Simulation summary

IGZO (No. 10), pair made of an aluminum-on-gallium substitution and an oxygen monovacancy, cation-ordered structure, O site coordinated by 1 Ga + 3 In (mean distance 2.15 Å), total magnetic moment 0 μB for q = +2 and 1 μB for q = +1 | DFT (r2SCAN) (remark: one charge is never the lowest (negative U); the pair isn't bound at some charges; one charge would lose its carrier to a band; this method missed its lab check) | ε(+2/+1) − E_v: 1.83 eV | E_c − ε(+2/+1): -0.04 eV
MoCl4 + Al → MoCl3 + AlCl reaction with all species adsorbed on Mo(111) | optB88-vdW//rev-vdW-DF2 (remark: the same calculation in rev-vdW-DF2 missed its lab check; only an estimate, as no saddle converged) | E_TS − E_IS, with the reactants adsorbed separately as the initial state: 0.65 eV
TiTaN2 (I41/amd), Ni on Ta's site, an ordered alloy | DFT (r2SCAN) | Bader charge on Ni: 0.48 e | magnetic moment on the Ni atom: 0.0 μ_B | relaxation volume: 1.0 Å^3 | d_min(Ni-N): 1.92 Å | d_min(Ni-Ti): 2.49 Å
gaseous BClBr2, name: dibromochloroborane | B2GP-PLYP-D3(BJ)//ωB97X-D3(BJ) | IE_v: 10.67 eV | adiabatic ionization potential: 10.40 eV
the reactant complex of the gas-phase reaction Si(CH3)3(N(CH3)2) + Si(OH)(OSiH3)3 → Si(OH)(CH3)3 + Si(OSiH3)3(N(CH3)2), singlet; second reactant: a molecular model of a lone silanol; surface modeled: silica | ωB97X-D3(BJ) | entropy difference ΔS vs. free reactants (298 K, 1 bar): -203.0 J/(mol K) | bond length d_N–H of the additional bond between the two reacting species: 1.72 Å | MBO of the extra N–H bond between the two reactants: 0.12 | Hirshfeld fragment charge (first reactant): 0.17 e
amorphous Al2O3 with 7.2 OH per nm², reaction SiMe3Cl → SiC3H9* + Cl* (SiMe3Cl = chlorotrimethylsilane), 1.11 nm² cell, gas at 10 Pa | transition-state theory on ωB97M-V//r2SCAN+rVV10 (remark: r2SCAN+rVV10 missed its lab check on sticking probabilities; one patch of a glass that a learned potential made; the slab has a lower form; with estimated vibrations) | base-10 logarithm of the unimolecular rate constant from the adsorbed state in s⁻¹ at 250 °C: 3.3
the reaction H2* → 2 H* on Ru(0001) precovered with 5.9 I per nm², 1.02 nm² cell | optB88-vdW//rev-vdW-DF2 (remark: the same calculation in rev-vdW-DF2 missed its lab check on clean surfaces' barriers) | activation energy from the adsorbed reactant: 0.11 eV | activation energy of the reverse reaction from the separately adsorbed products: 0.29 eV | transition-state energy relative to the gas-phase reactant: -0.32 eV | transition-state destabilisation relative to the clean surface, both energies referenced to the gas (positive = less stable): 0.07 eV
dissociation of adsorbed SiHF2 into adsorbed SiF2 and H on Ir(111) | optB88-vdW//rev-vdW-DF2 (remark: the same calculation in rev-vdW-DF2 missed its lab check; the saddle is mainly another motion than the bond's breaking) | activation energy from the adsorbed reactant: 0.07 eV